Calculated properties

r2SCAN gives Ba₂Cu₃MgSn₄ (space group P-4m2, No. 115) an ε2^inter(3 eV) of 13 and an ε2^inter(5 eV) of 5.9.
r2SCAN predicts that Pd2Be (space group I4/mmm) has an ε2^inter(3 eV) of 10 and an ε2^inter(5 eV) of 5.2.
r²SCAN+rVV10 gives Ag₂BaBi₂Ca (space group P-3m1, No. 164) an ε2^inter(3 eV) of 15 and an ε2^inter(5 eV) of 6.4.
r2SCAN gives SSbY (space group P4/nmm, No. 129) an ε2^inter(3 eV) of 6.3 and an ε2^inter(5 eV) of 8.8.